Computed values

Q: What does vdW-DF-cx give for a 2D sheet of 2H-WSSe (1 monolayer)?
A: The energy of cleavage is 0.43 J m-2.

Q: What does PBE+D3(BJ) give for a sheet of MnBi2Te4 (R-3m) (1 layer)?
A: The energy of cleavage is 0.45 J m-2.

Task: estimate the optB88-vdW result for a 2D sheet of monoclinic HfZr2TiSe8 (P2/m) (1 monolayer).
Answer: energy of cleavage 0.39 J m-2

Task: estimate the DFT (LDA) result for a 2D sheet of 2H-tungsten(IV) sulfide (P63/mmc) (3L).
Answer: energy of cleavage 0.30 J m-2